First-principles data

We ran r2SCAN+U on Mn$_5$O$_8$ (C2/m, no. 12) and found that its magnetisation μ$_{0M}$ is 0.00 T and its energy gain of the FM state over the most stable alternative spin configuration is -1 meV per magnetic atom. When the (001) surface of NiPb (P4/nmm) is calculated with r²SCAN (remark: on the second side of (001), next to Pb), the ΔE‡_diss from H$_2$S(g) (r²SCAN) is 1.00 eV, the r2SCAN activation energy for dissociation of adsorbed H$_2$S is 1.11 eV, the transition-state (TS) energy for H$_2$S splitting at the r2SCAN level is 1.00 eV and the E$_{ads}$(dissociated H$_2$S, adjacent fragments, r2SCAN) is 0.39 eV. When Be$_4$ZrN$_4$ (P2/c, no. 13) is calculated with HSE, the computed band gap is 3.0 eV. We ran r²SCAN on the H interstitial in Sr$_2$ScAsO$_6$ (Fm$\bar{3}$m, no. 225) and found that its binding energy of a single interstitial H atom is -2.35 eV, its ΔV$_{rel}$(H_i) is 13.8 Å^3 and its net spin moment change of the simulation cell after inserting one hydrogen atom is 1 μB.